Computed values

According to a collision-limit estimate on PBE0-D3(BJ), the gas-phase reaction Cr(Me-amd)3 → Cr(Me-amd)2 + Me-amd (Me-amd: N,N'-dimethylacetamidinato) (remark: not checked against measurements) has a log10 of the upper-bound first-order rate constant (s⁻¹) in the high-pressure limit at 200 °C of -9.5, a log10 of the upper-bound first-order rate constant (s⁻¹) in the high-pressure limit at 300 °C of -4.4 and a log10 of the upper-bound first-order rate constant (s⁻¹) in the high-pressure limit at 400 °C of -0.8.
According to r2SCAN+rVV10, H2O adsorbed on a full inhibitor layer of butanal (bound by butanal → C4H7O* + ½ H2; 3.8 per nm²) on clean Ru(0001) (simulation cell cross-section 1.57 nm²) (remark: this method missed its lab check on layers' densities and losses; includes a rearrangement of the surface) has a non-dissociative adsorption energy (negative if bound) of -0.57 eV.
At the RPBE on rescaled r2SCAN geometries level, a free-standing 1.76 nm thick (111) film of Rh (Fm-3m) (8 atomic layers, 300 K, current along [1-21]) (remark: not checked against measurements; the relaxation wasn't fully converged; functionals differ widely on its moments) shows a ballistic conductance per unit width for a Fermi level shift of -0.2 eV of 44.1 G₀/nm, a ballistic conductance per unit width for a Fermi level shift of -0.1 eV of 40.9 G₀/nm, a ballistic conductance per unit width for a Fermi level shift of +0.1 eV of 40.5 G₀/nm and a ballistic conductance per unit width for a Fermi level shift of +0.2 eV of 39.9 G₀/nm.
According to optB88-vdW//rev-vdW-DF2, MoCp(CO)2(NO) adsorbed on Mo(110) precovered with 11.4 O per nm² (cell cross-section 1.75 nm^2) (remark: the same calculation in rev-vdW-DF2 missed its lab check on clean surfaces; the layer rearranges into a higher form than its reference, and a lower one may exist; an adsorbed state may be short-lived; it may split as it lands; the layer has a lower arrangement that the search missed) has a change in adsorption energy relative to the clean surface (positive = weaker binding) of 2.96 eV.
According to r2SCAN with semicore states, a Zn atom (bonded to 4 O at 1.92 to 2.03 Å) in a-InGaZnO (In:Ga:Zn = 2:2:1) (melt-quench model no. 8, without defects) (remark: such values missed their lab check; a learned potential made the glass) has a ⁶⁷Zn quadrupole coupling constant (C_Q) of 16.1 MHz.
According to PBEsol on r2SCAN geometries, N on O's site (2.1 Å into the amorphous HfO2 from the electrode's outer plane; nearest its centre are N at 0.0 Å, Ti at 1.7 Å and Hf at 2.1 Å) in a stack of a-HfO2 between two TiN(001) contacts (5.2 extra O/nm²) (remark: atoms' shifts narrowly missed their lab check; one small model of the interface; the stack has a lower, rebuilt form) has an initial-state contribution to the defect-induced N 1s binding-energy shift of an atom 3.2 Å from the defect's center of -0.06 eV, an initial-state contribution to the defect-induced Hf 4f binding-energy shift of an atom 3.3 Å from the defect's center of -0.24 eV and a change in O 1s binding energy on introducing the defect (initial-state model, 2-atom average at 3.4 Å from the defect centre) of -0.10 eV.
According to rev-vdW-DF2//r2SCAN+rVV10, the etch step *Ti + *NH2 + HF(g) → *Ti-F + NH3(g) (HF turning NH2 into NH3; once the site has reacted with 2 HF) on bare (100) facet of TiN (1.16 nm^2 surface supercell) (remark: not checked against measurements; a barrierless path may exist; a higher saddle may lie on the way; its electronic state is in doubt; the saddle covers only a later part of the step) has an activation barrier relative to the initial state of 0.35 eV, a transition state energy with respect to the separated reactants of -1.55 eV and a largest cumulative energy rise from any state to a later one on the reaction and desorption pathway of 1.35 eV.
At the PBEsol + non-self-consistent spin-orbit coupling on rescaled r2SCAN geometries level, a freestanding 0.46 nm thick membrane with (111) surface orientation, made of Mo3Al (Pm-3n) (7 atomic layers, Al-terminated on both sides, T = 300 K, transport along [10-1]) (remark: not checked against measurements) shows a G_ball/W of 2.56 G₀/nm, a ballistic Landauer conductance per cross-sectional area G/A of 0.429 ×10¹⁵ S/m², a ballistic conductance per area normalized to the bulk value of 0.891 and a relative conductivity σ/σ_bulk (constant-τ approximation, same τ for both) of 0.319.
At the scalar-relativistic r2SCAN level, an isolated pair of neutral Al and Ti atoms (lowest electronic state found, positive if the Ti end is positive) shows a dipole moment at R = 1 Å of 2.19 D, a dipole moment at R = 1.1 Å of 3.24 D, a dipole moment at R = 1.2 Å of 3.55 D, a dipole moment at R = 1.3 Å of 3.89 D, a dipole moment at R = 1.4 Å of 4.18 D and a dipole moment at R = 1.5 Å of 1.69 D.
At the LDA level, a 5-layer stack of WSe2 in AbA BcB CbC AcA CaC stacking (sites lettered from the bottom, anions in capitals) (remark: not checked against measurements) shows an a (constrained to the monolayer lattice constant aML) of 3.252 Å, a Δφ (electrostatic potential in vacuum, above minus below) of -1.1 mV and a 2D polarization Pz (+z upward, normal to the layers) of -0.010 pC/m.
At the r2SCAN+rVV10 level, S-adsorbed Al(111) (θ = 4.8 S/nm², initially adsorbate-free surface) (0.83 nm^2 surface supercell) (remark: this method missed its lab check on level shifts) shows a surface work function of 4.73 eV and a Δφ vs. the unmodified surface of 0.54 eV.
At the transition-state theory on rev-vdW-DF2//r2SCAN+rVV10 level, the etch step (*O)3SiF + PF5(g) → (*O)2SiF2 + *OPF4 (PF5 breaking the Si-O back bond) on α-cristobalite SiO2(101) at a single-silanol coverage of 4.9 groups/nm² (supercell cross-section 1.63 nm²) (remark: r2SCAN+rVV10 missed its lab check on barriers) shows a common logarithm of the rate in s⁻¹ per empty site for crossing the barrier from the gas at 1 Torr and 25 °C of -15.6, a common logarithm of the rate in s⁻¹ per empty site for crossing the barrier from the gas at 1 Torr and 250 °C of -9.0, a common logarithm of the rate in s⁻¹ per empty site for crossing the barrier from the gas at 1 Torr and 600 °C of -5.3, a log₁₀ of the surface reaction rate constant k (s⁻¹) from the adsorbed state at 25 °C of -8.1, a log₁₀ of the surface reaction rate constant k (s⁻¹) from the adsorbed state at 250 °C of -0.3 and a log₁₀ of the surface reaction rate constant k (s⁻¹) from the adsorbed state at 600 °C of 3.9.
At the PBEsol level, Pca2₁ ZrO2 with an uncompensated oxygen-vacancy concentration of 3.12% of the O sublattice (Zr32O62 supercell, +2% biaxial strain in the (111) film plane, monodomain, long axis in direction 1 and fluorite-referenced polarization in direction 3) (remark: not checked against measurements) shows a C44 of 75 GPa, a C55 of 67 GPa and a C66 of 105 GPa.
According to r2SCAN+rVV10, one He atom in non-crystalline ZrSiO4 (TS geometry, bottleneck site of one supercell, within a ring formed by 2 Zr, 3 Si and 5 O atoms, centred 1.96 Å from the closest atom of the undistorted network, shortest contact He···O = 2.18 Å) (remark: a learned potential made the glass) has a Bader charge on He of -0.03 e, a maximum host-atom displacement of 0.25 Å and a distortion energy of the glass matrix of 0.15 eV.
At the LAK on r2SCAN geometries level, an O atom (bonded to 1 In, 2 Ga and 1 Zn; 3.96 Å from the defect) at interstitial H (charge -1; as H on metal; nearest metals Ga at 1.6 Å, Ga at 2.1 Å, Zn at 3.3 Å, In at 3.3 Å and Ga at 3.3 Å) in amorphous InGaZnO4 (remark: such values missed their lab check; a learned potential made the glass; usually not the lowest form at this charge) shows a C_Q(¹⁷O) of -3.27 MHz.
At the HSE06 (relaxed in HSE06) level, the F_O defect in a-Ga-Zn-O (Ga/Zn = 1/5) (O site, originally CN = 4 with r(O–Zn) = 1.96, 2.00, 2.02, 2.03 Å) (remark: a learned potential made the glass; not checked against measurements; one site in one model; the ion has left its site, so it's more like an interstitial near a neutral vacancy) shows a (+/-) defect level below the bottom of the conduction band of -0.51 eV.
At the r2SCAN+rVV10 level, the etch step Cl2(g) → 2 Cl (each on 3 Re) (Cl2 breaking its Cl-Cl bond) on bare Re(0001) (1.05 nm² cell) (remark: not checked against measurements) shows an energy change from the separated reactants to the product of -5.51 eV.
According to PBE0-D3(BJ)/SMD//B3LYP-D4, the aqueous cleavage of the In-O bond of In(OH)2(H2O)-OZn(OH)(H2O)2 (a cluster model of an oxide of In, Ga, Zn or Sn, such as IGZO or ITO) by HCl (microsolvated by 3 additional H2O, c(preassociated etchant) = 1 mol/L, entering ligand first adds to the metal center) (remark: this method missed its lab check; includes the metal's uptake of water; the metal may hold too few waters; forms with a further bridge, which can be much lower, were left out) has a G_rel of the reactant complex (RC) at 25 °C, with the infinitely separated reactants set to zero of -58.6 kJ mol⁻¹, an activation free energy from the separated reactants to the first transition state (In–Cl bond formation) at 25 °C of -48.4 kJ mol⁻¹, a Gibbs free energy of the first intermediate (bond intact, new non-water ligand on the metal) relative to the separated reactants at 25 °C of -75.0 kJ mol⁻¹, a Gibbs free energy of the second transition state (H transfer) relative to the separated reactants at 25 °C of -56.2 kJ mol⁻¹, a Gibbs energy of the 2nd intermediate with respect to the infinitely separated reactants at 25 °C (bond retained, new group other than water coordinated to the metal) of -53.5 kJ mol⁻¹ and a ΔG‡ for In-O bond cleavage via TS3 measured from the separated reactants at 25 °C of -49.8 kJ mol⁻¹.
According to PBE0-D3(BJ)/SMD//B3LYP-D4, the aqueous cleavage of the Si-H bond of Si(OSiH3)(SiH3)(OH)-H (a cluster model of silicon with oxygen) by water (+3 explicit H2O, pure H2O, associative, not the lowest path found) (remark: this method missed its lab check) has an overall free-energy barrier ΔG‡ (25 °C, largest climb from the reactants or any earlier minimum) of 87.4 kJ mol⁻¹.
According to r2SCAN on HSE06 geometries, substitutional Ge on the N site in β-Si3N4 (charge 0, spin 1/2, on the N site with 3 Si at a mean 1.73 Å, about C3h symmetry, nucleus: Si with 3 N at 1.71 to 1.73 Å and 1 Ge at 2.14 Å, 2.14 Å from the atom with the most spin, mean of 3 alike) (remark: this charge is never the stable one) has a local spin population from Voronoi analysis of 0.027 electrons.
According to PBE0-D3(BJ)//ωB97X-D3(BJ), the gas-phase dissociative ionization e⁻ + ZnCl(OSiH3) → Zn(OSiH3)⁺ + Cl + 2 e⁻ (remark: not checked against measurements) has a thermochemical threshold at 0 K of 13.16 eV.
At the r2SCAN + T-matrix and Boltzmann transport level, substitutional Ti on the Hf site in monoclinic HfO2 (P2_1/c) (neutral, 1e20 defects/cm³, axes a < b < c) (remark: this method missed its lab check; the host's anharmonic force constants fit less well than usual) shows an a-axis phonon thermal conductivity at 300 K of 12.3 W/mK, a phonon thermal conductivity in the b direction at 300 K of 13.6 W/mK and a κph (⊥ ab, T = 300 K) of 10.5 W/mK.
At the r2SCAN+rVV10 level, Mo at an interstitial site in trigonal Te (remark: this charge state isn't settled) shows a Bader charge of the Mo atom in charge state +1 of 0.72 e and a Bader charge of the Mo atom in charge state 0 of 0.63 e.
At the r2SCAN-D4//ωB97X-D3(BJ) level, the gas-phase dissociative ionization e⁻ + Ru(chd) → Ru⁺ + chd + 2 e⁻ (chd: 1,3-cyclohexadiene) (remark: not checked against measurements; an atom's spin-orbit lowering may be too small) shows a thermochemical threshold at 0 K of 9.96 eV.